With r2SCAN with spin–orbit coupling, we obtain for α-elemental gallium (DFT-r2SCAN optimised structure, a_0 < c_0 < b_0) a ρλ along the a axis at constant λ of 10.3 ×10⁻¹⁶ Ω m², a (ρ₀λ)_b, constant mean free path of 61.7 ×10⁻¹⁶ Ω m², a product of bulk resistivity and electron mean free path for current along c, with constant mean free path of 24.9 ×10⁻¹⁶ Ω m² and a ρ·λ (constant-MFP model, with ρ taken as 3/Tr σ) of 19.5 ×10⁻¹⁶ Ω m².